Computed values

Calculations on Mn2ZnGe in P4/mmm with r²SCAN yield a mean Bader charge (Mn) of 0.44 e, a mean Bader charge (Zn) of -0.11 e and a mean Bader charge (Ge) of -0.76 e.